DFT results

rhombohedral Al4C4Hf (R-3m, No. 166)
functional: r2SCAN
net spin moment: 0.0 μB per atom

orthorhombic CuF2 (Cmc2_1, No. 36)
functional: HSE06+D3
ΔHf: -1.7 eV atom⁻¹
experiment: CuF2 (P21/c): formation enthalpy = -131.2 kcal/mol (298 K)